First-principles data

At the r2SCAN+U level, monoclinic NiZnSrO₃ (C2/m, No. 12) shows a formation energy from the elements of -1.9 eV/atom.
At the r2SCAN level, BeNi4Al6SiO16 (I-42d) shows a formation energy from the elements of -2.6 eV/atom.
According to r2SCAN, triclinic Ir₂FeMn₃ (P1, No. 1) has a formation energy from the elements of -0.3 eV/atom.
At the r2SCAN level, orthorhombic Ag₂FeMg (Pmma, No. 51) shows a formation energy from the elements of -0.1 eV/atom.
At the r2SCAN+U+rVV10 level, LiCr5Si8O24 (P-1) shows a formation energy from the elements of -2.8 eV/atom.
At the r2SCAN level, orthorhombic Mo₂YN₃ (Immm, No. 71) shows a formation energy from the elements of -0.9 eV/atom.
At the r2SCAN+rVV10 level, monoclinic RuAuF₇ (P2₁, No. 4) shows a formation energy from the elements of -1.6 eV/atom.
At the r2SCAN level, monoclinic MnSrN₂ (P2₁/c, No. 14) shows a formation energy from the elements of -0.8 eV/atom.
At the r2SCAN level, hexagonal vanadium(III) nitride (VN) (P6₃/mmc, No. 194) shows a formation energy from the elements of -1.3 eV/atom. When VN (face centred cubic, Fm-3m) is measured, the formation enthalpy is -1.13 eV/atom.
At the r2SCAN level, triclinic aluminium orthovanadate (AlVO₄) (P1̄, No. 2) shows a formation energy from the elements of -2.8 eV/atom.
At the r2SCAN+rVV10 level, monoclinic Ge₂S₄F (P2₁/c, No. 14) shows a formation energy from the elements of -0.7 eV/atom.
At the r2SCAN level, orthorhombic cobalt monogermanide (CoGe) (Pnma, No. 62) shows a formation energy from the elements of -0.1 eV/atom.
According to r2SCAN+rVV10, triclinic Al₂CuSbO₆ (P1̄, No. 2) has a formation energy from the elements of -2.3 eV/atom.
According to r2SCAN, CaPb(BO3)2 (R-3) has a formation energy from the elements of -2.4 eV/atom.
According to r2SCAN+rVV10, Bi2MnHfS6 (P21/c) has a formation energy from the elements of -1.0 eV/atom.
At the r2SCAN+rVV10 level, Mg3NTe2 (I4/mmm) shows a formation energy from the elements of -0.6 eV/atom.
According to r2SCAN+rVV10, orthorhombic Ti₂CoTe₅ (Cmcm, No. 63) has a formation energy from the elements of -0.6 eV/atom.
At the r2SCAN level, Ti6Ge (Cmcm) shows a formation energy from the elements of -0.2 eV/atom.
At the r2SCAN level, trigonal WSc₂O₆ (P3̄1m, No. 162) shows a formation energy from the elements of -3.1 eV/atom.
At the r2SCAN level, trigonal Zn₅MnO₁₁H₆F (P3m1, No. 156) shows a formation energy from the elements of -1.3 eV/atom.
According to r2SCAN+U, orthorhombic MnLi₂GeO₄ (Pmn2₁, No. 31) has a formation energy from the elements of -2.2 eV/atom.
At the HSE06 level, orthorhombic Fe₃MnCs₄O₈ (P2₁2₁2, No. 18) shows a formation energy from the elements of -1.7 eV/atom.
According to r2SCAN+rVV10, CuNbN2 (R-3m) has a formation energy from the elements of -0.6 eV/atom.
At the r2SCAN level, trigonal AlAg₃Ge₂ (P3, No. 143) shows a formation energy from the elements of 0.0 eV/atom.